1. a-SiO2 with 4.1 surface OH sites per nm², band of the Si-O stretch of OH bonded to Si (mixed with the bend of OH bonded to Si; the lower in wavenumber of 2 such; one mode per cell) at the reacting site after the step O-H* + Si(nPr)Cl3 → O-Si(nPr)Cl2* + HCl, cell area 1.5 nm²: PBEsol (remark: not checked against measurements; one small patch, and a learned potential made the glass; the product may have lower forms) integrated IR absorption intensity per cell, polarised along the surface normal 47 km/mol